Simulation summary

## Mg-Rh-In compound Mg2RhIn3 (Pmma)
r2SCAN results
imaginary part of the interband dielectric function at 3 eV: 17
imaginary part of the interband dielectric function at 5 eV: 4.7